compound	space group	case	functional	remark	result
MgLa4N	P-1	O substituting for N, 1 in 6	PBEsol	-	average DOS within approximately ±0.4 eV of the Fermi level 1.021 states/eV per atom
tetragonal TiNbZn$_2$	P4/mmm, no. 123	neutral C interstitial defect ($\mathrm{C_{i}}$), 32-atom host supercell	TM	-	average DOS within approximately ±0.4 eV of the Fermi level 0.650 states/eV per atom
tetragonal ScCo$_4$Sn$_2$Ge$_4$	I$\bar{4}$2m, no. 121	-	MS0	-	average DOS within approximately ±0.4 eV of the Fermi level 0.471 states/eV per atom
Co2AuSi4	R-3m	Li substituting for Au, 1 in 4	PBEsol	-	average DOS within approximately ±0.4 eV of the Fermi level 0.398 states/eV per atom
monoclinic In$_6$N$_2$P$_3$Sb	Pm, no. 6	-	HSE06	-	average DOS within approximately ±0.4 eV of the Fermi level 0.069 states/eV per atom
triclinic Hf$_2$NbWC$_4$	P$\bar{1}$, no. 2	-	PBEsol	-	average DOS within approximately ±0.4 eV of the Fermi level 0.311 states/eV per atom
rhombohedral Ta$_3$TiV$_6$W$_2$	R3m, no. 160	-	vdW-DF2	-	average DOS within approximately ±0.4 eV of the Fermi level 1.066 states/eV per atom
trigonal Pd$_7$Cu$_4$Ga	P$\bar{3}$m1, no. 164	Pt replacing Pd (PtPd) (next to 6 Cu and 8 Pd), 1 out of 21	r2SCAN	doubtful: the average over energy may be far from the value at the Fermi level itself, and can even change the other way	average DOS within approximately ±0.4 eV of the Fermi level 0.592 states/eV per atom
CrB-type ZrAl	-	Ta replacing Zr (TaZr), 1 out of 12	HSE06	-	average DOS within approximately ±0.4 eV of the Fermi level 0.468 states/eV per atom
monoclinic MgIrZn	C2/m, no. 12	-	r2SCAN	-	average DOS within approximately ±0.4 eV of the Fermi level 0.520 states/eV per atom
tetragonal SrAgIn$_2$Sn	I4mm, no. 107	-	r²SCAN+SOC	-	average DOS within approximately ±0.4 eV of the Fermi level 0.231 states/eV per atom
rhombohedral ordered Sn$_{0.5}$Ge$_{0.125}$Si$_{0.375}$	R3m, no. 160	neutral Si vacancy (VSi) (next to 3 Si and 1 Sn), 32-atom host supercell	PBEsol	doubtful: the average over energy may be far from the value at the Fermi level itself, and can even change the other way	average DOS within approximately ±0.4 eV of the Fermi level 0.268 states/eV per atom
orthorhombic Y$_4$BiTe$_3$	Cmmm, no. 65	-	PBEsol	-	average DOS within approximately ±0.4 eV of the Fermi level 0.480 states/eV per atom
MoSn3S4Te4	Cm	-	r2SCAN	-	average DOS within approximately ±0.4 eV of the Fermi level 0.472 states/eV per atom
orthorhombic VMoSi$_4$	Cmme, no. 67	-	rSCAN	-	average DOS within approximately ±0.4 eV of the Fermi level 0.303 states/eV per atom
monoclinic Ta$_3$RhCo$_8$	P2/m, no. 10	Ti replacing Ta (TiTa) (next to 10 Co and 2 Rh), 1 out of 6	SOGGA	-	average DOS within approximately ±0.4 eV of the Fermi level 1.132 states/eV per atom
cubic VCrFe$_2$	F$\bar{4}$3m, no. 216	W replacing Cr ($\mathrm{W_{Cr}}$), 1 out of 8	r2SCAN	doubtful	average DOS within approximately ±0.4 eV of the Fermi level 0.893 states/eV per atom; spin polarization ratio near the Fermi energy 44.58 %; cell spin magnetic moment 27.79 Bohr magnetons; max. atomic spin moment m$_s$ 2.237 Bohr magnetons
Cu3Au-type PtCu$_3$	-	Pd replacing Pt (PdPt), 1 out of 8	r2SCAN	-	average DOS within approximately ±0.4 eV of the Fermi level 0.456 states/eV per atom
Hf2AgCu	P4mm	Zn substituting for Ag, 1 in 8	HSE06	-	average DOS within approximately ±0.4 eV of the Fermi level 0.408 states/eV per atom
orthorhombic Nb$_2$C (niobium subcarbide)	Pbcn, no. 60	-	PBEsol	-	average DOS within approximately ±0.4 eV of the Fermi level 0.539 states/eV per atom
cubic Cr$_{23}$C$_6$	Fm$\bar{3}$m, no. 225	Au replacing Cr (AuCr) (4-fold site), 1 out of 23	rev-vdW-DF2	-	average DOS within approximately ±0.4 eV of the Fermi level 0.899 states/eV per atom
α-TiAu	-	Sn replacing Ti (SnTi), 1 out of 16	r²SCAN+SOC	-	average DOS within approximately ±0.4 eV of the Fermi level 0.548 states/eV per atom
Sn2GeSi	Pm	-	LDA	-	average DOS within approximately ±0.4 eV of the Fermi level 0.084 states/eV per atom
orthorhombic Y$_2$Pd$_3$PtGe$_4$	C222, no. 21	In replacing Pd (InPd) (5-fold site), 1 out of 9	r2SCAN	-	average DOS within approximately ±0.4 eV of the Fermi level 0.454 states/eV per atom